Calculated properties

α-cristobalite SiO2(101) surface with a single-silanol density of 4.9 nm⁻², reaction O-SiHCl2* + H2O + H2O → O-SiHCl(OH)* + HCl + H2O (co-reactant's ligand exchange; following O-H* + SiHCl3 → O-SiHCl2* + HCl; the grafted Si is bonded to one O of the surface), 1.63 nm² surface cell
functional: HSE06-D3(BJ)//r²SCAN+rVV10
remark: not checked against measurements
co-adsorption energy of both molecules before reaction (negative if bound): -1.25 eV
reaction energy (from the separated reactants to the separated products): -0.30 eV
reaction energy (from the separated reactants to the separated products, at the best site found): -0.34 eV
reaction energy (from the separated reactants to the adsorbed products, before desorption): -1.14 eV
desorption energy of both gaseous products: 0.84 eV